With r2SCAN ΔSCF on r2SCAN+rVV10 geometries, we obtain for a Ta atom (in F4Ta; bonded to 4 F, and to Si of the surface) of reacted TaF5 (split into F4Ta (on Si) and F (on Si)) on clean (010) face of orthorhombic NiSi (Pnma, shortest axis b) (coverage 0.89 per nm²) (remark: its lab check passed, but had no case like this; the thin slab distorts; the surface is metastable, as it has a lower form; its calibration, in a metal, may not carry over; other products may be lower; less sure for a transition metal in a compound) a core-level Ta 4f7/2 binding energy (from the Fermi level, calibrated to one measured line) of 25.41 eV.
With HSE06 ΔSCF on r2SCAN+rVV10 geometries, we obtain for a Ta atom (bonded to 4 N and H, and to N of the surface) of intact adsorbed Ta(NtBu)(NEt2)3 on bare (0001) face of beta-Si3N4 (coverage 0.67 per nm²) (remark: its lab check passed, but had no case like this; the surface is metastable, as it has a lower form; its calibration, in a metal, may not carry over; less sure for a transition metal in a compound) a core-level Ta 4f7/2 binding energy (from the vacuum level of the adsorbate-free surface, calibrated to one measured line) of 30.55 eV.
With r2SCAN ΔSCF on r2SCAN+rVV10 geometries, we obtain for a surface Ta atom (bonded to 10 Ta, and to C of the adsorbate; 0.1 Å above the adsorbate-free surface's top heavy atom; one of 3 alike) beside reacted InMe3 (split into CH3In (on Ta) and 2 × CH3 (on Ta)) on bare Ta(110) slab (coverage 0.81 per nm²) (remark: its lab check passed, but had no case like this; other products may be lower) a core-level Ta 4f7/2 binding energy (from the Fermi level, calibrated to one measured line) of 22.01 eV, a core-level Ta 4f7/2 binding-energy shift (relative to the substrate's own line) of 0.44 eV, an initial-state part of the Ta 4f7/2 shift (relative to the substrate's own line) of 0.54 eV and a final-state (screening) part of the Ta 4f7/2 shift (relative to the substrate's own line) of -0.10 eV.
Calculations on a surface Ta atom (bonded to 5 N, and to C of the adsorbate; 0.6 Å below the adsorbate-free surface's top heavy atom) beside intact adsorbed AlMe2Cl on clean (100) facet of the cubic polymorph of TaN (distorted structure) (coverage 0.65 per nm²) with r2SCAN ΔSCF on r2SCAN+rVV10 geometries (remark: its lab check passed, but had no case like this; the thin slab distorts; the surface is metastable, as it has a lower form; the slab is probably too thin, so it may be 0.4 eV off; its calibration, in a metal, may not carry over) yield a core-level Ta 4f7/2 binding energy (from the Fermi level, calibrated to one measured line) of 23.88 eV.
With r2SCAN ΔSCF on r2SCAN+rVV10 geometries, we obtain for a surface Ta atom (bonded to 5 O, and to O of the adsorbate; 1.9 Å below the adsorbate-free surface's top heavy atom) beside reacted acetic acid (split into C2H3O2 (on Ta) and H (on O)) on OH-terminated amorphous Ta2O5 (4.7 OH nm⁻²) (coverage 0.79 per nm²) (remark: its lab check passed, but had no case like this; one small patch, and a learned potential made the glass; the surface is metastable, as it has a lower form; its calibration, in a metal, may not carry over; other products may be lower; less sure for a transition metal in a compound) a core-level Ta 4f7/2 binding energy (from the vacuum level of the adsorbate-free surface, calibrated to one measured line) of 31.19 eV.
Calculations on a Ta atom (in Cl4Ta; bonded to 4 Cl, and to 2 O of the surface) of reacted TaCl5 (split into Cl4Ta (on O and Zn) and Cl (on Zn)) on hydroxylated wurtzite ZnO(0001), with 5.6 bridging OH per nm² (coverage 0.92 per nm²) with PBEsol ΔSCF on r2SCAN+rVV10 geometries (remark: its lab check passed, but had no case like this; the slab has an unscreened polarization field; the slab's own field lowers the top's lines by roughly 0.2 eV against the substrate's; its calibration, in a metal, may not carry over; other products may be lower; less sure, as electrons probably drifted into a level that the hole pulls down; less sure for a transition metal in a compound) yield a core-level Ta 4f7/2 binding energy (from the vacuum level of the adsorbate-free surface, calibrated to one measured line) of 29.01 eV.
Calculations on a Ta atom (bonded to 5 Cl, and to F of the surface) of intact adsorbed TaCl5 on fluorinated monoclinic HfO2(-111), with 18.3 F per nm² (coverage 0.76 per nm²) with HSE06 ΔSCF on r2SCAN+rVV10 geometries (remark: its lab check passed, but had no case like this; the surface is metastable, as it has a lower form; partly dissociated, with a bond stretched by over 18%; its calibration, in a metal, may not carry over; a bond of the surface opens; less sure for a transition metal in a compound) yield a core-level Ta 4f7/2 binding energy (from the vacuum level of the adsorbate-free surface, calibrated to one measured line) of 34.42 eV.
Calculations on a Ta atom (in Cl4Ta; bonded to 4 Cl, and to 2 O of the surface) of the adsorbed product of the step O-H* + TaCl5 → O-TaCl4* + HCl on hydroxylated monoclinic ZrO2 (-111) facet with 4.5 μ-OH groups per nm² (coverage 0.75 per nm²) with HSE06 ΔSCF on r2SCAN+rVV10 geometries (remark: its lab check passed, but had no case like this; its calibration, in a metal, may not carry over; the product may have lower forms; less sure for a transition metal in a compound) yield a core-level Ta 4f7/2 binding energy (from the vacuum level of the adsorbate-free surface, calibrated to one measured line) of 31.04 eV.